amorphous InGaZnO<sub>4</sub> (a-InGaZnO<sub>4</sub>), O atom (bonded to 4 Zn; 2.85 Å from the defect) at an O vacancy holding one H (charge -1; as H on metal; the missing O was bonded to 1 Ga and 2 Zn; nearest metals Zn at 1.9 Å, Ga at 2.0 Å, Zn at 2.1 Å, Ga at 2.6 Å and Zn at 2.9 Å) / LAK on r2SCAN geometries (remark: such values missed their lab check; a learned potential made the glass; metals trap two of the electrons, and in HSE06 such forms are almost never as stable as charge +1; includes a lasting rearrangement of the glass) / ¹⁷O C_Q -1.75 MHz